With RPBE, we obtain for a (001)-oriented LaIr₂Si surface in I4₁/amd, #141 a DFT-RPBE adsorption energy E_ads of H of -0.27 eV, a CO adsorption energy using the revised PBE functional of Hammer, Hansen and Nørskov of -1.66 eV and a RPBE-calculated ΔE_ads(H) − ΔE_ads(CO) of 1.39 eV.

With RPBE, we obtain for the (001) surface of LiNiSi in P4/nmm a DFT-RPBE adsorption energy E_ads of H of 0.05 eV, a CO adsorption energy using the revised PBE functional of Hammer, Hansen and Nørskov of -0.28 eV and a RPBE-calculated ΔE_ads(H) − ΔE_ads(CO) of 0.33 eV.